Calculated properties

DFT (PBEsol) gives Cd₃Zn₂SSe₄ (R3m) an electron effective mass m* of 0.07 m₀. sX-LDA gives Rb₂AsGeH (P2₁/m) a calculated electronic band gap of 0.5 eV. SCAN gives Fe₅In (P-3m1) a V/N of 13 A^3/atom. HISS+SOC predicts that SnAu₂SbBi₂ (Cm) (at 3 GPa) (remark: doubtful: the k-mesh, or the interpolation on it, may be too coarse) has a DOS within ~0.2 eV of E_F of 0.334 states/eV per atom.